First-principles data

mBEEF gives Al<sub>5</sub>Co<sub>2</sub>Ni<sub>2</sub>Pt (P4mm) (P4mm atomic arrangement with 27% mixed pairs) (remark: doubtful: it includes the strain energy of another functional's geometry) an energy measured from that of the P4mm ordering with an unlike-pair fraction of 9% of 4.273 meV atom⁻¹. r2SCAN predicts that BaFeLaO<sub>6</sub>Ta (Cm) (at the lattice parameters of BaLaFeBiO<sub>6</sub>) has a computed VBM–CBM gap of 0.49 eV. WC gives GeInSc (Cmcm) (remark: doubtful: it includes the strain energy of another functional's geometry) a formation energy from the elements of -0.47 eV per atom. LDA gives a 2D sheet of MoReS<sub>4</sub> a workfunction of 4.65 eV.